[r²SCAN] GaAl2As3 (Cmc21): formation energy per atom = -0.56 eV atom⁻¹
[LDA] Ag₄Zn₄AlGa₃Te₁₂ (P1) (remark: doubtful: it includes the strain energy of another functional's geometry): formation energy per atom = -0.15 eV atom⁻¹
[SevenNet-0 (machine-learned potential)] Sr₂CaCu₃O₆ (C2/m): formation energy per atom = -1.76 eV atom⁻¹
[SevenNet-l3i5 (machine-learned potential)] SrCaAg₂F₈ (I422): formation energy per atom = -2.58 eV atom⁻¹
[r²SCAN] CoPt₃Se₆ (R3̄): formation energy per atom = -0.27 eV atom⁻¹
[r²SCAN] PtNiCu₂ (I4̄m2) (remark: doubtful: it includes the strain energy of another functional's geometry): formation energy per atom = -0.07 eV atom⁻¹
[rVV10] SnTiNb₂S₈ (C2): formation energy per atom = -1.01 eV atom⁻¹
[GGA-PBEsol] Sc₂InSe (R3̄m): formation energy per atom = -1.05 eV atom⁻¹